wurtzite GaN co-doped with Ca (25% of cation sites) and Ge (25% of cation sites), zero stress, one Ga₂₄Ca₁₂Ge₁₂N₄₈ special quasirandom structure (SQS) by r2SCAN+rVV10 => average Born effective charge of N perpendicular to the c axis -2.69 e, average Born effective charge of N, ∥ c -2.76 e
α-quartz SiO2 [P3221], C on Si's site next to a vacancy of O, charge -1, spin 1/2, about C1 symmetry, nucleus: O with 2 Si at 1.62 to 1.65 Å, 3.08 Å from the atom with the most spin by r2SCAN on HSE06 geometries => oxygen-17 quadrupole coupling constant (QCC) -6.08 MHz, spin-up minus spin-down electron count in the atom's Voronoi cell 0.009 electrons
underdense amorphous InGaZnO₄ of density 5.24 g/cm³, O atom (of a hydroxyl; neighbours In at 2.17 Å (which has 6 O), In at 2.17 Å (6 O); H at 0.973 Å; 0.97 Å from the defect) at interstitial H (charge +1; as a hydroxyl; nearest metals In at 2.4 Å, In at 2.6 Å, Ga at 2.9 Å, Ga at 3.0 Å and Zn at 3.2 Å) by r2SCAN ΔSCF (remark: a learned potential made the glass; without the cell's charged background, about 0.2 eV higher per unit of positive charge) => ΔE_B(O 1s) with respect to the pristine-film O average 1.44 eV
gaseous SrF⁺, singlet, cation of: strontium monofluoride by ωB97X-D3(BJ) => Sr–F distance 2.017 Å
the gas-phase reaction GaH2Et → GaHEt + H by PBE0-D3(BJ) (remark: not checked against measurements) => DH_298 (bond dissociation enthalpy) 321.8 kJ mol⁻¹, reaction entropy ΔS_r (298 K, 1 bar) 114 J/(mol K)
single O adatom on bare Ti-terminated TiN(111) by rev-vdW-DF2 (remark: not checked against measurements; the program warned about an electronic state) => E_ads (vs. isolated atom, negative = bound) -8.754 eV
In adatom on Cu(111) by r2SCAN+rVV10 (remark: this method missed its lab check on barriers) => minimum activation energy for surface diffusion by hopping 0.031 eV
dissociation of adsorbed Rh(CH₂CHCHCH₂) into Rh* and CH₂CHCHCH₂* on Rh(111) by RPBE//rev-vdW-DF2 (remark: the saddle has no imaginary mode on a rigid slab) => energy barrier for the surface reaction from the adsorbed initial state 0.66 eV
amorphous In-Zn oxide (In:Zn = 1:3), In atom (bonded to 5 O at 2.01 to 2.27 Å), defect-free, quenched sample 1 by LAK on r2SCAN geometries (remark: such values missed their lab check, which had only other elements; a learned potential made the glass) => ¹¹⁵In quadrupolar coupling constant C_Q -250 MHz
V_O–H complex near the a-HfO₂/a-In₃GaZn₂O₈ interface, 5.1 angstroms inside the HfO₂ (amorphous) from interface 1 by HISS (remark: one site in one model; the defect moves or rebonds away from this site; a lower structure may be missing; not checked against measurements) => E_bind of H (isolated-atom reference, positive = stable against loss of the atom), E_F at the amorphous In₃GaZn₂O₈ CBM 2.58 eV
amorphous Ta₂O₅ with 4.7 OH per nm², carrying the product of O-H* + MoO₂Cl₂ → O-MoO₂Cl* + HCl, reaction MoO2Cl* + H2 → MoHOCl(OH)*, 1.27 nm² supercell, gas pressure 10 Pa by transition-state theory on ωB97M-V//r2SCAN+rVV10 (remark: not checked against measurements; one patch of a glass that a learned potential made; the adsorbed and transition states count from slightly different forms of the surface; the precursor's own reaction is doubtful; the reference surface relaxed to a lower form; the slab has a lower form; with estimated vibrations) => base-10 logarithm of the unimolecular rate constant from the adsorbed state in s⁻¹ at 250 °C -5.3
Al atom adsorbed on the surface of a freestanding 1T-HfSe₂ monolayer by rev-vdW-DF2 (remark: depends on the cell's size; not checked against measurements) => neutral-state formation energy with face-centred cubic aluminum as the reference phase 0.91 eV
elementary step *RhCl₃ + *H → *RhCl₂ + *HCl on the Si-terminated RhSi(011) surface (MnP structure, b < a < c) by optB88-vdW//rev-vdW-DF2 (remark: this method puts whole depositions too far uphill) => reaction energy relative to isolated adsorbed species, without coadsorbate interactions 0.56 eV
an isolated pair of neutral Zn and Zr atoms, lowest electronic state found, head-on collision, by centre-of-mass energy by scalar-relativistic MP2 (remark: not checked against measurements) => distance of closest approach at 30 eV 1.342 Å, distance of closest approach at 100 eV 1.056 Å, distance of closest approach at 300 eV 0.819 Å, distance of closest approach at 1000 eV 0.608 Å, distance of closest approach at 3000 eV 0.4273 Å
Si2N2O [Cmc21], Sn on Si's site, charge -1, spin 1/2, about C1 symmetry, nucleus: O with 1 Si at 1.62 Å and 1 Sn at 2.02 Å, 2.02 Å from the atom with the most spin by hybrid DFT (HSE06) (remark: this charge is never the stable one) => local p-channel spin population (PAW-sphere projection) 0.145 electrons
a-Al₂O₃ slab with 7.2 surface OH per nm², reaction Hf(NO3)4 → Hf(NO3)3* + NO3*, A = 1.11 nm² per cell by ωB97M-V//r2SCAN+rVV10 (remark: not checked against measurements; one patch of a glass that a learned potential made; other bonds change too; the slab has a lower form) => annealed-surface reaction energy, separated reactants to adsorbed products -1.99 eV
clean Si(001)-2x1, reaction SiH4(g) → SiH3* + H* (dissociative adsorption) at neighbouring atoms of two dimers in one row (bare Si and bare Si), A = 2.36 nm² per surface cell by HSE06-D3(BJ)//r2SCAN+rVV10 (remark: not checked against measurements; a state with two lone dangling bonds may have a lower, spin-polarized form) => reaction energy relative to the separated reactants -2.14 eV
wurtzite zinc monoxide [P6₃mc], N substitutional on O complexed with H at an interstitial site, charge +1, spin 1/2, about Cs symmetry, nucleus: O with 4 Zn at 1.96 to 1.98 Å, 3.22 Å from the atom with the most spin, mean of 2 alike by hybrid DFT (HSE06) => ¹⁷O A_iso -4.34 MHz, ¹⁷O anisotropic hfi parameter (A∥ − a)/2 -3.75 MHz, oxygen-17 quadrupole coupling constant (QCC) -0.43 MHz, η 0.02, spin-up minus spin-down electron count in the atom's Voronoi cell 0.020 electrons, l = 0 projected spin population in the atom's PAW sphere 0.001 electrons
IrAl [Pm-3m], Ir vacancy by DFT (PBEsol) (remark: the same calculation in r2SCAN missed its lab check on diffusion in compounds; pairs of vacancies form at almost no cost in this crystal) => effective defect formation energy in the stoichiometric compound at 300 °C 0.12 eV
initially bare cubic TaN(100), after replacing 10.4 N per nm² by O, reaction N(surface) + H2O(g) + 1/2 H2(g) → O(surface) + NH3(g), surface area of 0.77 nm² per cell by RPBE//r2SCAN+rVV10 (remark: not checked against measurements; a rebuilt layer, which a real surface needn't reach; the starting surface has a lower form) => cumulative average reaction energy up to this coverage, starting from zero -1.30 eV, interval-averaged reaction energy (coverage from 7.8/nm² to the current coverage) -1.27 eV
O-precovered Ru(0001) (0.25 ML, hcp sites, 2×2), Cl atom (bonded to Si) of intact adsorbed SiCl2, surface coverage 0.99 nm⁻² by PBEsol ΔSCF on r2SCAN+rVV10 geometries (remark: not checked against measurements; a bond of the surface opens) => Cl 2p3/2 XPS chemical shift referenced to Cl bonded to Si in the free SiCl₂ molecule after addition of the adsorbate-free surface's work function -1.89 eV
MoONCl₂* → MoOCl₂* + N* on the Mo/N-terminated β-Mo₂N(001) surface by RPBE//rev-vdW-DF2 (remark: this method puts whole depositions too far uphill) => reaction energy relative to isolated adsorbed species, without coadsorbate interactions 0.38 eV
antipolar orthorhombic (Pbca) ZrO2 with Gd on 6.25% of the cation sites and compensating vacancies on 1.56% of the O sites, clamped to the polar phase's (001) plane at -1% biaxial strain, in its own lowest orientation, one quasi-random Zr30Gd2O63 cell by HSE06 on r2SCAN+rVV10 geometries (remark: not checked against measurements) => energy above the polar Pca2_1 film -4.5 meV per formula unit
SiGe:B (F-43m, N_B = 3.7×10²⁰ cm⁻³, 1.56% of Ge sites), ordered alloy, periodic dopants in charge state q = 0, undoped lattice parameters from r2SCAN, w/o SOC by TASK on r2SCAN geometries (remark: not checked against measurements) => E_V − E_F (undoped host with the same number of holes in jellium) 0.213 eV